Calculated properties

Calculations on a surface O atom (bonded to H and 2 Al, and to Mg of the adsorbate; 0.1 Å above the adsorbate-free surface's top heavy atom; one of 2 alike) beside the adsorbed product of the step O-H* + MgCp2 → O-Mg(C5H5)* + CpH on hydroxylated α-Al2O3(0001) surface with 15.3 bridging OH groups per nm² (at a coverage of 0.73/nm²) with r2SCAN ΔSCF on r2SCAN+rVV10 geometries (remark: its lab check passed, but had no case like this; the product may have lower forms) yield a core-level O 1s binding energy (from the vacuum level of the adsorbate-free surface, calibrated to one measured line) of 536.36 eV, a core-level O 1s binding-energy shift (relative to the substrate's own line) of 2.12 eV, an initial-state part of the O 1s shift (relative to the substrate's own line) of 1.37 eV and a final-state (screening) part of the O 1s shift (relative to the substrate's own line) of 0.75 eV.
Calculations on an O atom (bonded to 2 In and 1 Ga; 2.85 Å from the defect) at an O vacancy holding one H (charge -1; as H on metal; the missing O was bonded to 3 In and 1 Ga; nearest metals In at 1.8 Å, In at 2.4 Å, Ga at 2.6 Å, In at 3.5 Å and In at 3.6 Å) in amorphous In-Ga-Zn oxide (In:Ga:Zn = 2:1:1) with r2SCAN (remark: such values missed their lab check; a learned potential made the glass; it may ionize in a larger cell; metals trap two of the electrons, and in HSE06 such forms are almost never as stable as charge +1; includes a lasting rearrangement of the glass) yield a quadrupole coupling C_Q of ¹⁷O of 4.91 MHz and a field-gradient asymmetry η of 0.31.
With r2SCAN + transition-state theory with r2SCAN vibrations, we obtain for Al2Sc [Fd-3m] (0.2 at.% excess Al) (remark: this method missed its lab check on diffusion in compounds; a lower path may exist) a Arrhenius activation energy at 300 °C of the net-transport (not tracer) diffusivity of Sc of 1.88 eV, a log10 of the net-transport (not tracer) diffusivity of Sc in cm²/s at 100 °C of -29.2, a log10 of the net-transport (not tracer) diffusivity of Sc in cm²/s at 300 °C of -20.3, a log10 of the net-transport (not tracer) diffusivity of Sc in cm²/s at 400 °C of -17.9, a prefactor of the net-transport (not tracer) diffusivity of Sc of 0.0002 cm²/s and an activation volume of the net-transport (not tracer) diffusivity of Sc of 1.27 atomic volumes.
With r2SCAN, we obtain for W at an Ru site in a-Ru50Zr50 (averaged over sites) (remark: not checked against measurements; a learned potential made the glass) a substitution energy (against bulk W and bulk Ru) of 1.46 eV.
Calculations on antipolar orthorhombic (Pbca) Hf0.5Zr0.5O2 with Ca on 3.12% of the cation sites, compensating vacancies on 1.56% of the O sites and uncompensated vacancies on 1.56% of the O sites (stress-free, one quasi-random Zr16Hf15CaO62 cell) with r2SCAN (remark: not checked against measurements) yield a shortest edge of the pseudocubic cell of 5.033 Å, a middle edge of the pseudocubic cell of 5.103 Å and a longest edge of the pseudocubic cell of 5.254 Å.
With HISS + transition-state theory with r2SCAN prefactors, we obtain for O-site vacancy in amorphous quaternary In–Ga–Zn–O, In:Ga:Zn = 2:3:1 (174-atom supercell, sample 2) (remark: a learned potential made the glass; not checked against measurements; the highest saddle's energy is only estimated; corrected for the glass's own relaxation) a log10 of the defect's diffusivity in cm²/s (at 100 °C, Fermi level at the conduction band minimum, with trapping at charge 0) of -31.8, a log10 of the defect's diffusivity in cm²/s (at 200 °C, Fermi level at the conduction band minimum, with trapping at charge 0) of -25.3, a log10 of the defect's diffusivity in cm²/s (at 300 °C, Fermi level at the conduction band minimum, with trapping at charge 0) of -21.1 and a log10 of the defect's diffusivity in cm²/s (at 400 °C, Fermi level at the conduction band minimum, with trapping at charge 0) of -18.1.
Calculations on the gas-phase reaction Cu(hfac)2(NH3) → Cu(hfac)2 + NH3 (hfac: hexafluoroacetylacetonato) with a collision-limit estimate on ωB97M-V//PBE0-D3(BJ) (remark: not checked against measurements) yield a log10 of an upper bound on the high-pressure rate constant in s⁻¹ (200 °C) of 9.5, a log10 of an upper bound on the high-pressure rate constant in s⁻¹ (300 °C) of 10.7 and a log10 of an upper bound on the high-pressure rate constant in s⁻¹ (400 °C) of 11.5.
Calculations on the aqueous oxidation of the Si-Si bond of Si(SiH3)2F-SiH3 (a cluster model of silicon) by peracetic acid (3 further explicit waters, etchant at 1 mol/L, multistep oxidation) with ωB97M-V/SMD//B3LYP-D4 (remark: this method missed its lab check) yield a Gibbs energy barrier at 25 °C (largest rise from the reactants or any minimum reached first) of 79.2 kJ/mol, a log10 of the Eyring rate per bond in s⁻¹ (25 °C, 1 mol/L of etchant) of -1.1 and a log10 of the second-order Eyring rate constant per bond in L mol⁻¹ s⁻¹ (25 °C, dilute limit) of -1.1.